Formula, Symmetry, System, Functional, Remark, Result, measured
RuCoNiGe6, C2/m, -, PBEsol, -, "density 7.830 g/cm3; average nearest-neighbor distance ⟨dNN⟩ 2.441 Å; a-axis length 6.967 Å; unit cell dimension b 12.12 Å; lattice parameter c 6.985 Å; ∠(a, c) of the conventional cell 109.7 degrees", -
intermetallic RuAl2, "I4/mmm, No. 139", [100] axis strained uniaxially by -1%, PBE, without LO-TO splitting, highest phonon wavenumber at q = 0 (without LO–TO splitting) 439 cm^-1, -
Li4CoF7, F-43m, -, LDA+U, doubtful: the cell's symmetry or starting geometry may have kept it from a lower structure, DOS within ~0.4 eV of EF 0.319 states/eV per atom; spin polarization around the Fermi energy -100 %, -
intermetallic TaSn, "P-3m1, No. 164", -, MS2, doubtful, DOS within ~0.2 eV of EF 0.658 states/eV per atom, -
lanthanum yttrium oxide, "P3m1, No. 156", [0001] axis strained uniaxially by +1.5%, LDA, -, lowest zone-center optical phonon frequency (negative if imaginary) 122.1 cm^-1, -
TaNbN2, P-6m2, -, PET-MAD-S 1.6 (machine-learned potential), -, volume 11 Å³/atom, -
B11 TiCu, -, -, PBEsol, -, a-axis length 3.077 Å; lattice parameter c 5.843 Å; density 6.690 g/cm3; average nearest-neighbor distance ⟨dNN⟩ 2.566 Å, "a = 3.11, c = 5.89 Å (γ, B11); TiCu (amorphous): density 6.25 g/cm³"
Ba3SrO2Cl4, "Cm, No. 8", -, MACE-MPA-0 (machine-learned potential), -, volume 30 Å³/atom, -